Calculated properties

crystal	symmetry	functional	remark	result
GeO6RuTi	Pc, no. 7	DFT-r2SCAN	-	maximum on-site magnetic moment 1.00 Bohr magnetons; energy of the lowest non-ferromagnetic order relative to the ferromagnetic state -177 meV per magnetic atom
NbTi2Zr	P-3m1, no. 164	DFT-r2SCAN	the magnetic order is undecided	maximum on-site magnetic moment 0.64 Bohr magnetons; magnetisation μ0M 0.00 T; Fermi-level spin polarization magnitude 0.00 %
AlFeGa2	P6_3/mmc, no. 194	DFT-r2SCAN	-	maximum on-site magnetic moment 1.35 Bohr magnetons; magnetisation μ0M 0.00 T; Fermi-level spin polarization magnitude 0.00 %; energy of the lowest non-ferromagnetic order relative to the ferromagnetic state -46 meV per magnetic atom
Lu2Mn2O5	P-3m1, no. 164	r2SCAN+U	-	maximum on-site magnetic moment 4.06 Bohr magnetons; magnetisation μ0M 0.00 T; energy of the lowest non-ferromagnetic order relative to the ferromagnetic state -101 meV per magnetic atom
CMn2Mo3	P2_1, no. 4	DFT-r2SCAN	-	maximum on-site magnetic moment 3.35 Bohr magnetons; magnetisation μ0M 0.40 T; Fermi-level spin polarization magnitude 10 %; energy of the lowest non-ferromagnetic order relative to the ferromagnetic state -57 meV per magnetic atom
Mn2Nb2O9Zn2	P-3c1, no. 165	r2SCAN+U	-	maximum on-site magnetic moment 4.18 Bohr magnetons; magnetisation μ0M 0.00 T; energy of the lowest non-ferromagnetic order relative to the ferromagnetic state -37 meV per magnetic atom
Cu4Mn3Si	P-6m2, no. 187	DFT-r2SCAN	-	maximum on-site magnetic moment 3.58 Bohr magnetons; magnetisation μ0M 0.00 T; Fermi-level spin polarization magnitude 0.00 %; energy of the lowest non-ferromagnetic order relative to the ferromagnetic state -82 meV per magnetic atom
FeO8P2Te	P-1, no. 2	r2SCAN+U	-	maximum on-site magnetic moment 3.33 Bohr magnetons; magnetisation μ0M 0.00 T; energy of the lowest non-ferromagnetic order relative to the ferromagnetic state -1 meV per magnetic atom
V2AlAs3	Cm	r2SCAN+rVV10	-	maximum on-site magnetic moment 0.70 Bohr magnetons; magnetisation μ0M 0.00 T; Fermi-level spin polarization magnitude 0.00 %; energy of the lowest non-ferromagnetic order relative to the ferromagnetic state -124 meV per magnetic atom
Al2LaV	R-3m, no. 166	DFT-r2SCAN	-	maximum on-site magnetic moment 2.67 Bohr magnetons; magnetisation μ0M 0.44 T; Fermi-level spin polarization magnitude 9 %; energy of the lowest non-ferromagnetic order relative to the ferromagnetic state 75 meV per magnetic atom
BaCrO3	P4/mbm	DFT-r2SCAN	-	maximum on-site magnetic moment 1.62 Bohr magnetons; magnetisation μ0M 0.00 T
Cr4O20Si3Ti5	P1, no. 1	r2SCAN+U	-	maximum on-site magnetic moment 2.40 Bohr magnetons; magnetisation μ0M 0.00 T
Hf2NbO6	P21/c	DFT-r2SCAN	-	maximum on-site magnetic moment 0.34 Bohr magnetons; magnetisation μ0M 0.00 T
Fe6HMn	I4/mmm, no. 139	DFT-r2SCAN	-	maximum on-site magnetic moment 3.04 Bohr magnetons; magnetisation μ0M 2.57 T; Fermi-level spin polarization magnitude 62 %; energy of the lowest non-ferromagnetic order relative to the ferromagnetic state 7 meV per magnetic atom
CuCo3O4	P-3m1	r2SCAN+U	-	maximum on-site magnetic moment 2.62 Bohr magnetons; magnetisation μ0M 0.28 T; Fermi-level spin polarization magnitude 99 %; energy of the lowest non-ferromagnetic order relative to the ferromagnetic state -4 meV per magnetic atom
ordered FeSn0.5Ge0.5	P3m1, no. 156	DFT-r2SCAN	the magnetic order is undecided	maximum on-site magnetic moment 2.68 Bohr magnetons; magnetisation μ0M 0.51 T; Fermi-level spin polarization magnitude 7 %; energy of the lowest non-ferromagnetic order relative to the ferromagnetic state -4 meV per magnetic atom